First-principles data

3C-SiC (F-43m) with Se on 6.25% of the C sites (3.0×10²¹ cm⁻³), periodic array of neutral dopants, at the undoped r2SCAN lattice, no spin-orbit coupling; r²SCAN (remark: the same calculation in HSE06 missed its lab check); electron effective mass from the plasma frequency: 0.456 mₑ; unscreened plasma energy ħω_p: 4.28 eV
R3m InGaZnO4 with 25% of the Zn atoms replaced by B (3.1×10²¹ cm⁻³), crystal with Ga and Zn in separate layers, periodic array of neutral dopants, at the undoped r2SCAN lattice, site symmetry m, no spin-orbit coupling; LAK on r²SCAN geometries (remark: the same calculation in HSE06 missed its lab check; the host is distorted throughout the cell; another form is close in energy, and other methods may prefer it); electron effective mass from the plasma frequency: 0.676 mₑ; unscreened plasma energy ħω_p: 2.50 eV